Calculated properties

crystal, case, method, remark, result
non-polar orthorhombic (Pbcn) HfO2 with Sc on 6.25% of the cation sites and Ta on 6.25% of the cation sites, "stress-free, one quasi-random Hf28Sc2Ta2O64 cell", PBEsol, not checked against measurements, energy relative to the polar orthorhombic Pca2_1 phase 51.4 meV per formula unit
the aqueous reaction HOOCCOOH + Ga(OH)2(NHGa(OH)2(H2O))(H2O) → Ga(OH)2(OC(O)(C(O)(OH)))(H2O) + Ga(OH)2(NH2)(H2O), "undissociated molecules at 1 mol/L in pure water, no explicit solvent", LC-ωPBE-D3(BJ)/SMD//B3LYP-D4, checked against only a few measurements, ΔG at 25 °C -34.8 kJ mol⁻¹
one H2 molecule on free-standing pristine monolayer 1H-TaS2, -, optB86b-vdW on rev-vdW-DF2 geometries, r2SCAN+rVV10 missed its lab check on the few such cases measured; the molecule can also react with the sheet, energy of the physisorbed state relative to the separated adsorbate and surface -0.069 eV
adsorbate-free Cu(111), "surface Cu atom (bonded to 9 Cu, and to O of the adsorbate; 0.1 Å above the adsorbate-free surface's top heavy atom) beside intact adsorbed HCOOH, θ = 1.14 nm⁻²", PBEsol ΔSCF on r2SCAN+rVV10 geometries, -, BE(Cu 2p3/2) relative to the Fermi edge with single-line experimental calibration 932.46 eV; Cu 2p3/2 binding energy shift relative to the substrate peak -0.35 eV